Simulation summary

When Mg2CdZn2S5 (I-4m2) is calculated with GGA-PBEsol, the formation energy per atom is -1.02 eV/atom.
When ordered ZrTeS0.25Se0.75 (Cm, No. 8) is calculated with TM (remark: doubtful: it includes the strain energy of another functional's geometry), the formation energy per atom is -1.18 eV/atom.
We ran PET-OMat-S (machine-learned potential) on SrAu2InSn intermetallic (Imm2, No. 44) and found that its formation energy per atom is -0.49 eV/atom.
We ran HSE on SrCaAg2Zn2Si4 (C222) and found that its formation energy per atom is -0.30 eV/atom.
When ordered Sc0.4In0.2Al0.4N (C2/m, No. 12) is calculated with r2SCAN+D3(BJ)-ATM (remark: doubtful: it includes the strain energy of another functional's geometry), the formation energy per atom is -1.37 eV/atom.
When TiTa3Si2 (titanium tantalum silicide) (Fmm2, No. 42) is calculated with r²SCAN, the formation energy per atom is -0.65 eV/atom.
When HfTaAg intermetallic (P4/nmm, No. 129) is calculated with LAK, the formation energy per atom is 0.04 eV/atom.
We ran r2SCAN+D3(BJ) on Ba4BiSbO8 (Cmmm, No. 65) and found that its formation energy per atom is -2.46 eV/atom.
We ran vdW-DF2 on LaPtGa3 intermetallic (I4mm, No. 107) and found that its formation energy per atom is -0.73 eV/atom.
When Nb2Ni3RhAl6 intermetallic (I4mm, No. 107) is calculated with GGA-PBEsol, the formation energy per atom is -0.61 eV/atom.
We ran RPA@r2SCAN on Li2YAlO4 (lithium yttrium aluminum oxide) (I-42m, No. 121) and found that its formation energy per atom is -3.06 eV/atom.
When ordered Hf0.5Ti0.5In0.5Al0.5 (P4mm, No. 99) is calculated with GGA-PBEsol, the formation energy per atom is -0.31 eV/atom.
When Rb2AsOF5 (I4mm, No. 107) is calculated with DFT-LDA, the formation energy per atom is -2.49 eV/atom.
We ran HSE on Sn7S2Se2Te3 (C2/m, No. 12) and found that its formation energy per atom is -0.31 eV/atom.
We ran GGA-PBEsol on Zn4SSeTe2 (R3m) and found that its formation energy per atom is -0.52 eV/atom.
We ran r²SCAN on CsErTe2 (R-3m) (remark: not the ground state; doubtful: the cell isn't fully relaxed) and found that its formation energy per atom is -1.77 eV/atom.
When Zn3InGaSe6 (R3m) is calculated with GGA-PBEsol (remark: doubtful: the cells may differ in a second way, such as a distortion that only some of them made, so their differences needn't come from the stated change), the formation energy per atom is -0.55 eV/atom.
We ran rSCAN on AuCu (Pm-3m) and found that its formation energy per atom is -0.05 eV/atom. Measurements on AuCu (phase not stated) find a formation enthalpy of -4.46 kcal/mol (298.15 K).
When InAl2 intermetallic (C2/m, No. 12) is calculated with HSE (remark: doubtful: it relaxed to a cell whose proportions differ from the given one's by over 8%), the formation energy per atom is 0.14 eV/atom.
We ran PET-OMAD-S (machine-learned potential) on HgSiS (Pmn21) and found that its formation energy per atom is -0.12 eV/atom.
We ran GGA-PBEsol on CaMg3As2N6 (P1, No. 1) and found that its formation energy per atom is -0.60 eV/atom.
When ordered In0.5Al0.5S (I4/mcm, No. 140) is calculated with LAK (remark: doubtful: it includes the strain energy of another functional's geometry), the formation energy per atom is -1.09 eV/atom.
We ran MACE-MPA-0 (machine-learned potential) on SiGe5O12 (P1) and found that its formation energy per atom is -1.98 eV/atom.
When Y3Zn2 intermetallic (Cmmm, No. 65) is calculated with SOGGA, the formation energy per atom is -0.20 eV/atom.